Computed values

Y8Ir3Pd21 (Fm-3m), interstitial B by r2SCAN meta-GGA => binding energy E_b of one inserted B atom 2.70 eV, lattice volume expansion due to a single boron interstitial 6.7 Å³, ΔM_tot of the cell on adding one B atom 0.00 μ_B